monoclinic hafnium oxide, oxygen–silicon complex (Oᵢ–Si_Hf), charge +1, at a 3-fold site of O, C1 symmetry / RPBE at r2SCAN's lattice / O-O bond distance at the defect site: 1.377 Å / mean separation of the defect's silicon atom from 2 neighbouring oxygen atoms: 1.760 Å
alpha-quartz silica, oxygen–oxygen complex (Oᵢ–Oᵢ), charge 0, C1 symmetry / HSE06 at r2SCAN's lattice / O-O bond distance at the defect site: 1.188 Å